Computed values

crystal  system  method  remark  mean initial-state ΔE_B(O 1s) relative to the same atoms with no defect [eV]
InGaZnO4 (amorphous, low density, 5.24 g/cm³)  12 non-hydroxyl O atoms (those within 4 Å of the defect) at interstitial H (charge -1; as a hydroxyl; nearest metals Ga at 2.5 Å, In at 2.6 Å, In at 2.8 Å, In at 2.8 Å and In at 3.1 Å)  r²SCAN  not checked against measurements; a learned potential made the glass; metals trap two of the electrons, and in HSE06 such forms are almost never as stable as charge +1; without the cell's charged background, about 0.2 eV higher per unit of positive charge  -0.01